{"compound": "BaCuO2(O2)", "space_group": "P-1", "method": "Boltzmann equation in r2SCAN+U", "remark": "without scattering by spins", "κL,max/κL,min at room temperature from the r²SCAN+U phonon BTE": 1.53, "κ_lat along the lowest-conductivity axis (T = 300 K, BTE, r²SCAN+U) [W/m·K]": 2.14, "average lattice thermal conductivity at room temperature (r2SCAN+U) [W/m·K]": 2.65}
{"compound": "NiPtO3", "space_group": "P21/c", "method": "Boltzmann equation in r2SCAN+U", "remark": "without scattering by spins", "κL,max/κL,min at room temperature from the r²SCAN+U phonon BTE": 1.46, "κ_lat along the lowest-conductivity axis (T = 300 K, BTE, r²SCAN+U) [W/m·K]": 17.13, "average lattice thermal conductivity at room temperature (r2SCAN+U) [W/m·K]": 20.8}
{"compound": "MgNi4O8", "space_group": "R-3m", "method": "Boltzmann equation in r2SCAN+U", "remark": "without scattering by spins", "κL,max/κL,min at room temperature from the r²SCAN+U phonon BTE": 4.59, "κ_lat along the lowest-conductivity axis (T = 300 K, BTE, r²SCAN+U) [W/m·K]": 9.68, "average lattice thermal conductivity at room temperature (r2SCAN+U) [W/m·K]": 32.9}
{"compound": "NiV2O6", "space_group": "C2/c", "method": "Boltzmann equation in r2SCAN+U", "remark": "without scattering by spins", "κL,max/κL,min at room temperature from the r²SCAN+U phonon BTE": 1.82, "κ_lat along the lowest-conductivity axis (T = 300 K, BTE, r²SCAN+U) [W/m·K]": 2.50, "κl,avg (300 K, phonon BTE, r2SCAN+U) [W/m·K]": 3.37, "r2SCAN+U direction-averaged lattice thermal conductivity κL for 20 nm grains at room temperature [W/m·K]": 2.2}
{"compound": "HfV2O6", "space_group": "C2/m", "method": "Boltzmann equation in r2SCAN+U", "remark": "without scattering by spins", "κL,max/κL,min at room temperature from the r²SCAN+U phonon BTE": 1.87, "κ_lat along the lowest-conductivity axis (T = 300 K, BTE, r²SCAN+U) [W/m·K]": 4.74, "average lattice thermal conductivity at room temperature (r2SCAN+U) [W/m·K]": 7.02}
{"compound": "NiMnO3", "space_group": "R3c", "method": "Boltzmann equation in r2SCAN+U", "remark": "without scattering by spins", "κL,max/κL,min at room temperature from the r²SCAN+U phonon BTE": 1.09, "κ_lat along the lowest-conductivity axis (T = 300 K, BTE, r²SCAN+U) [W/m·K]": 26.04, "average lattice thermal conductivity at room temperature (r2SCAN+U) [W/m·K]": 26.8}
{"compound": "CaCu3O4", "space_group": "Pm-3n", "method": "Boltzmann equation in r2SCAN+U", "remark": "without scattering by spins", "κL,max/κL,min at room temperature from the r²SCAN+U phonon BTE": 1.00, "κ_lat along the lowest-conductivity axis (T = 300 K, BTE, r²SCAN+U) [W/m·K]": 17.40, "average lattice thermal conductivity at room temperature (r2SCAN+U) [W/m·K]": 17.4}
{"compound": "CaCuO2", "space_group": "P4/mmm", "method": "Boltzmann equation in r2SCAN+U", "remark": "without scattering by spins", "κL,max/κL,min at room temperature from the r²SCAN+U phonon BTE": 1.49, "κ_lat along the lowest-conductivity axis (T = 300 K, BTE, r²SCAN+U) [W/m·K]": 7.58, "average lattice thermal conductivity at room temperature (r2SCAN+U) [W/m·K]": 10.1}
{"compound": "TaVO4", "space_group": "I41md", "method": "Boltzmann equation in r2SCAN+U", "remark": "without scattering by spins", "κL,max/κL,min at room temperature from the r²SCAN+U phonon BTE": 1.05, "κ_lat along the lowest-conductivity axis (T = 300 K, BTE, r²SCAN+U) [W/m·K]": 10.98, "average lattice thermal conductivity at room temperature (r2SCAN+U) [W/m·K]": 11.3}
{"compound": "MgNiMnF6", "space_group": "P21/c", "method": "Boltzmann equation in r2SCAN+U", "remark": "without scattering by spins", "κL,max/κL,min at room temperature from the r²SCAN+U phonon BTE": 1.36, "κ_lat along the lowest-conductivity axis (T = 300 K, BTE, r²SCAN+U) [W/m·K]": 4.38, "average lattice thermal conductivity at room temperature (r2SCAN+U) [W/m·K]": 5.40}
{"compound": "FeAl(BO3)2", "space_group": "R32", "method": "Boltzmann equation in r2SCAN+U", "remark": "without scattering by spins", "κL,max/κL,min at room temperature from the r²SCAN+U phonon BTE": 1.04, "κ_lat along the lowest-conductivity axis (T = 300 K, BTE, r²SCAN+U) [W/m·K]": 15.69, "κl,avg (300 K, phonon BTE, r2SCAN+U) [W/m·K]": 16.15, "r2SCAN+U direction-averaged lattice thermal conductivity κL for 20 nm grains at room temperature [W/m·K]": 5.6}
{"compound": "Cu11V6O26", "space_group": "P-1", "method": "Boltzmann equation in r2SCAN+U", "remark": "without scattering by spins", "κL,max/κL,min at room temperature from the r²SCAN+U phonon BTE": 1.71, "κ_lat along the lowest-conductivity axis (T = 300 K, BTE, r²SCAN+U) [W/m·K]": 1.42, "κl,avg (300 K, phonon BTE, r2SCAN+U) [W/m·K]": 1.94, "r2SCAN+U direction-averaged lattice thermal conductivity κL for 50 nm grains at room temperature [W/m·K]": 1.5}
{"compound": "Ba3CdCo2O6", "space_group": "C2", "method": "Boltzmann equation in r2SCAN+U", "remark": "without scattering by spins", "κL,max/κL,min at room temperature from the r²SCAN+U phonon BTE": 1.14, "κ_lat along the lowest-conductivity axis (T = 300 K, BTE, r²SCAN+U) [W/m·K]": 1.22, "average lattice thermal conductivity at room temperature (r2SCAN+U) [W/m·K]": 1.34}
{"compound": "V3Si2O8", "space_group": "Pc", "method": "Boltzmann equation in r2SCAN+U", "remark": "without scattering by spins", "κL,max/κL,min at room temperature from the r²SCAN+U phonon BTE": 1.04, "κ_lat along the lowest-conductivity axis (T = 300 K, BTE, r²SCAN+U) [W/m·K]": 14.40, "average lattice thermal conductivity at room temperature (r2SCAN+U) [W/m·K]": 14.64}
{"compound": "CmVO4", "space_group": "I41/amd", "method": "Boltzmann equation in r2SCAN+U", "remark": "without scattering by spins", "κL,max/κL,min at room temperature from the r²SCAN+U phonon BTE": 1.20, "κ_lat along the lowest-conductivity axis (T = 300 K, BTE, r²SCAN+U) [W/m·K]": 7.35, "average lattice thermal conductivity at room temperature (r2SCAN+U) [W/m·K]": 7.84}
{"compound": "SrCu2O3", "space_group": "Cmmm", "method": "Boltzmann equation in r2SCAN+U", "remark": "without scattering by spins", "κL,max/κL,min at room temperature from the r²SCAN+U phonon BTE": 2.75, "κ_lat along the lowest-conductivity axis (T = 300 K, BTE, r²SCAN+U) [W/m·K]": 4.62, "κl,avg (300 K, phonon BTE, r2SCAN+U) [W/m·K]": 8.65, "r2SCAN+U direction-averaged lattice thermal conductivity κL for 20 nm grains at room temperature [W/m·K]": 4.3}